DFT results

- lithium aluminum chloride (P-42c, #112): GGA-PBEsol formation energy -1.69 eV/atom
- Mo1 Se4 Te4 W3 (Pmm2, #25): PBE+D3(BJ) formation energy -0.35 eV/atom
- Al1 B1 N2 (R3m, #160): MACE-MPA-0 (machine-learned potential) formation energy -0.98 eV/atom
- CuZr (Cmcm): LDA (remark: doubtful: it includes the strain energy of another functional's geometry) formation energy -0.14 eV/atom